Simulation summary

- ScAs (space group P-6m2): Boltzmann transport at a constant relaxation time (r2SCAN's bands fitted to HSE06's, with spin-orbit coupling) complexity factor N_v*K* at a hole doping level of 10²⁰ cm⁻³ and T = 600 K 4.6
- ZrTe (space group P-6m2): Boltzmann transport at a constant relaxation time (r2SCAN's bands fitted to HSE06's, with spin-orbit coupling) complexity factor N_v*K* at a hole doping level of 10²⁰ cm⁻³ and T = 600 K 3.0
- C11b tungsten silicide: Boltzmann transport at a constant relaxation time (r2SCAN's bands fitted to HSE06's, with spin-orbit coupling) complexity factor N_v*K* at a hole doping level of 10²⁰ cm⁻³ and T = 600 K 1.0
- magnesium telluride (space group P6̄m2): Boltzmann transport at a constant relaxation time (r2SCAN's bands fitted to HSE06's, with spin-orbit coupling) complexity factor N_v*K* at a hole doping level of 10²⁰ cm⁻³ and T = 600 K 4.9